Calculated properties

zinc-blende gallium arsenide (#216), W at an interstitial site, charge +1, spin 1/2, about C3v symmetry, nucleus: Ga with 4 As at 2.40 to 2.59 Å and 1 W at 2.58 Å, 2.58 Å from the atom with the most spin, mean of 3 alike
functional: PBEsol on HSE06 geometries
remark: the isotropic part lacks core polarization
Fermi contact term for ⁶⁹Ga: -28.7 MHz
⁶⁹Ga anisotropic hyperfine parameter b (A∥ = a + 2b): -0.82 MHz

zinc-blende GaP (F-43m), Zr on Ga's site, charge -1, spin 1, about Td symmetry, nucleus: Ga with 4 P at 2.36 Å, 6.69 Å from the atom with the most spin, mean of 12 alike
functional: PBEsol on HSE06 geometries
remark: a mean over unlike nuclei or directions; the isotropic part lacks core polarization
Fermi contact term for ⁶⁹Ga: 8.25 MHz
⁶⁹Ga anisotropic hyperfine parameter b (A∥ = a + 2b): 0.07 MHz

wurtzite gallium nitride (#186), As-Li pair (As_{N}–Li_{Ga}), charge -1, spin 1/2, about C3v symmetry, nucleus: Ga with 4 N at 1.96 to 1.97 Å, 3.49 Å from the atom with the most spin
functional: DD-PBE0 on HSE06 geometries
remark: the isotropic part lacks core polarization
Fermi contact term for ⁶⁹Ga: -1.98 MHz
⁶⁹Ga anisotropic hyperfine parameter b (A∥ = a + 2b): 0.31 MHz

monoclinic gallium oxide, Li-Sn pair (Li_{Ga}–Sn_{Ga}), charge +1, spin 1, on the Ga site with 4 O at a mean 1.84 Å and the Ga site with 6 O at a mean 2.00 Å, about Cs symmetry, nucleus: Ga with 4 O at 1.81 to 1.89 Å, 1.89 Å from the atom with the most spin, mean of 2 alike
functional: hybrid DFT (HSE06)
remark: the isotropic part lacks core polarization
Fermi contact term for ⁶⁹Ga: -40.4 MHz
⁶⁹Ga anisotropic hyperfine parameter b (A∥ = a + 2b): 0.62 MHz